Simulation summary

DFT-PBE predicts that tantalum niobium carbide (TaNbC2) (P-6) has a density of 10.12 g/cm3, an average nearest-neighbour interatomic distance of 2.169 Å, a lattice constant a of 5.298 Å, a cell length c of 6.033 Å and a ⟨d⟩ from the C site to its 5 NNs of 2.195 Å.

PBEsol0 predicts that lanthanum lutetium aluminum oxide (LaLuAl2O6) (I-42m) (+3% biaxial strain in the (001) plane, other dimensions held) has a computed minimum vertical band gap of 6.139 eV.

PET-OMat-S (machine-learned potential) predicts that lanthanum bismuth indium oxide (LaBiIn2O6) (P-3m1) (-0.8% biaxial strain in the (0001) plane) has a strain energy of 1.108 meV atom⁻¹ and an average in-plane stress (tensile positive) of -1.408 GPa.

DFT-PBEsol predicts that lithium indium selenide (LiInSe2) (P-4m2) has a lowest optical phonon frequency at Γ (imaginary shown as negative) of 59.04 1/cm.